Calculated properties

| compound | space group | system | method | remark | surface energy [J/m2] |
|---|---|---|---|---|---|
| LiScIrSb | F-43m | (110) surface, 4.5 Å film | r2SCAN+D3(BJ)-ATM | - | 1.39 |
| orthorhombic Fe₃N₂ (001) surface | Pnma, #62 | thickness t = 16.5 Å | SevenNet-l3i5 (machine-learned potential) | - | 1.34 |
| monoclinic Ti₂Nb₂In (010) surface | C2/m, #12 | thickness t = 11.1 Å | hybrid DFT (HSE06) | doubtful: it includes the strain energy of another functional's geometry | 2.03 |
| RhNi3 | Pm-3m | (111) surface, 4.1 Å film | rVV10 | - | 2.02 |
| tetragonal BaSr₂CaSb₂O (100) surface | I4mm, #107 | thickness t = 12.3 Å | DFT (PBEsol) | - | 0.72 |
| orthorhombic HfTi₂SiO₈ (100) surface | Cmm2, #35 | thickness t = 9.6 Å | r2SCAN+D3(BJ) | - | 1.25 |
| BaCu2Si | P63/mmc | (10-10) surface, 7.2 Å film | r2SCAN+SOC | - | 1.05 |
| tetragonal VMo₂ (001) surface | I4/mmm, #139 | thickness t = 13.8 Å | HISS | doubtful: it includes the strain energy of another functional's geometry | 4.30 |
| orthorhombic FeB (100) surface | Cmcm, #63 | thickness t = 7.1 Å | DFT (r2SCAN) | doubtful: it includes the strain energy of another functional's geometry | 3.07 |
| CoAl5 | P-3m1 | (10-10) surface, 9.7 Å film | DFT-LDA | doubtful: it includes the strain energy of another functional's geometry | 1.29 |
| NaC | Immm | (010) surface, 10.8 Å film | DFT (PBEsol) | - | 0.53 |
| monoclinic Tl₂Se₃ (010) surface | C2/c, #15 | thickness t = 12.6 Å | GAM | doubtful: it includes the strain energy of another functional's geometry | 0.12 |
| CaRhGeSi2 | I4mm | (100) surface, 6.2 Å film | DFT (r2SCAN) | - | 1.01 |
| hexagonal Zr₃O (11-20) surface | P6₃22, #182 | thickness t = 14.0 Å | BEEF-vdW | doubtful: it includes the strain energy of another functional's geometry | 2.17 |
| Zr2NbAg | P4/mmm | (110) surface, 7.2 Å film | r2SCAN+D3(BJ) | - | 2.11 |
| Cd3Se2Te | Imm2 | (010) surface, 6.6 Å film | DFT (PBEsol) | - | 0.36 |
| rhombohedral CoNiCu₂ (11-20) surface | R-3m, #166 | thickness t = 7.4 Å | DFT (PBEsol) | - | 2.37 |
| orthorhombic HfO₂ (100) surface | Pmn2₁, #31 | thickness t = 8.5 Å | PET-OMAD-S+D3(BJ) (machine-learned potential) | - | 2.35 |
| monoclinic La₃Ru₂Cu₄ (010) surface | C2/m, #12 | thickness t = 6.3 Å | DFT (PBEsol) | - | 1.24 |
| rhombohedral CuSiAsS (11-20) surface | R3m, #160 | thickness t = 9.4 Å | DFT (r2SCAN) | - | 0.64 |
| tetragonal Sr₂ZrTiO₆ (100) surface | I4/m, #87 | thickness t = 8.4 Å | MACE-MPA-0 (machine-learned potential) | - | 0.95 |
| tetragonal Ti₅IrGa₂ (100) surface | I4/mmm, #139 | thickness t = 4.5 Å | DFT (r2SCAN) | - | 1.81 |
| Ti3GaN | P4/mbm | (100) surface, 14.1 Å film | hybrid DFT (HSE06) | doubtful: it includes the strain energy of another functional's geometry | 2.23 |
| Hf2MoPtSi2 | Pmc21 | (010) surface, 15.4 Å film | r2SCAN+SOC | - | 2.41 |
| tetragonal Mn₄CuAl₅ (110) surface | P4/mmm, #123 | thickness t = 7.8 Å | hybrid DFT (HSE06) | doubtful: it includes the strain energy of another functional's geometry | 1.35 |
| tetragonal TaFePt₂ (100) surface | I4/mmm, #139 | thickness t = 3.8 Å | HISS | doubtful: it includes the strain energy of another functional's geometry | 2.65 |
| cubic MgZrRuRh (110) surface | F-43m, #216 | thickness t = 6.7 Å | hybrid DFT (HSE06) | doubtful: it includes the strain energy of another functional's geometry | 2.07 |
| orthorhombic Sc₃SeS₂ (100) surface | Immm, #71 | thickness t = 3.7 Å | r2SCAN+SOC | doubtful: it includes the strain energy of another functional's geometry | 0.99 |
| Ti2MoFe | P4/mmm | (110) surface, 8.5 Å film | optPBE-vdW | doubtful: it includes the strain energy of another functional's geometry | 2.42 |
| rhombohedral Hf₂ZrN₂ (11-20) surface | R3m, #160 | thickness t = 9.6 Å | PET-OMat-S (machine-learned potential) | - | 1.92 |
| orthorhombic PbFe₂SnO₆ (110) surface | Pmn2₁, #31 | thickness t = 8.9 Å | DFT (PBEsol) | not the ground state | 0.74 |
| tetragonal Sr₂CaMg₃ (110) surface | P4/mmm, #123 | thickness t = 8.6 Å | DFT (PBEsol) | - | 0.57 |